DFT results

orthorhombic Si6TaZr2 (C222) by PBEsol+SOC (remark: doubtful: it includes the strain energy of another functional's geometry) => enthalpy of formation -0.6 eV per atom
monoclinic ordered Mg0.25Cd0.75S0.25Te0.75 (Pm) by PET-MAD-S 1.6+D3(BJ) (machine-learned potential) => enthalpy of formation -0.7 eV per atom
cubic CuNaS (F-43m) by PET-MAD-S 1.6+D3(BJ) (machine-learned potential) => enthalpy of formation -0.6 eV per atom
tetragonal LaNbRu3Ta (I4/mmm) by r2SCAN+SOC => enthalpy of formation -0.3 eV per atom
orthorhombic ordered In0.25Ga0.5Al0.25As (Amm2) by LDA => enthalpy of formation -0.3 eV per atom
cubic Au5Y (F-43m) by optPBE-vdW => enthalpy of formation -0.5 eV per atom
Rb2Ag2SeTe (P-6m2) by r2SCAN+D3(BJ) (remark: doubtful: it includes the strain energy of another functional's geometry) => enthalpy of formation -0.8 eV per atom
hexagonal B6NbZr2 (P6/mmm) by MS1 => enthalpy of formation -0.9 eV per atom
orthorhombic GeHfO8Si2 (Immm) by LDA => enthalpy of formation -2.9 eV per atom
hexagonal C2STi4Zn (P-6m2) by SevenNet-0 (machine-learned potential) => enthalpy of formation -1.0 eV per atom
rhombohedral Mg3Te7Zn4 (R3m) by GGA-PBEsol => enthalpy of formation -0.6 eV per atom
orthorhombic InNi4Sc (Cmmm) by r2SCAN+rVV10 (remark: doubtful: it includes the strain energy of another functional's geometry) => enthalpy of formation -0.2 eV per atom
orthorhombic HfNbSi (Ima2) by AM05 (remark: doubtful: it includes the strain energy of another functional's geometry) => enthalpy of formation -0.7 eV per atom
monoclinic ordered Rb0.5Na0.5InBr2 (P2/m) by r²SCAN => enthalpy of formation -1.4 eV per atom
rhombohedral AgCl3 (R-3m) by vdW-DF-cx (remark: doubtful: it relaxed to a cell whose proportions differ from the given one's by over 8%) => enthalpy of formation -0.5 eV per atom
tetragonal CuHfPd (I4mm) by PET-MAD-S 1.6 (machine-learned potential) => enthalpy of formation -0.5 eV per atom
tetragonal ordered Hf0.5Zr0.25Ti0.25N (P4mm) by rVV10 (remark: doubtful: it includes the strain energy of another functional's geometry) => enthalpy of formation -1.7 eV per atom
tetragonal AlZr2 (I4/mcm) by LAK (remark: doubtful: it includes the strain energy of another functional's geometry) => enthalpy of formation -0.4 eV per atom
trigonal ordered Sn0.75Si0.25O2 (P3) by MACE-MPA-0+D3(BJ) (machine-learned potential) => enthalpy of formation -1.8 eV per atom
rhombohedral BiCl6K2Li (R3) by rMS-RPBEl => enthalpy of formation -1.5 eV per atom
Mo2PtCu (Pmm2) by SevenNet-0 (machine-learned potential) => enthalpy of formation -0.1 eV per atom
In2Al4P5Bi (P3m1) by GGA-PBEsol => enthalpy of formation -0.3 eV per atom
tetragonal Al2SrTe4 (I422) by BEEF-vdW => enthalpy of formation -0.8 eV per atom
orthorhombic AgI2Li4N (Immm) by r²SCAN => enthalpy of formation -0.8 eV per atom